Calculated properties

## Al4Ca3SrSi4 (space group P-6m2)
r2SCAN results
net magnetic moment μ: 0.00 μ_B/atom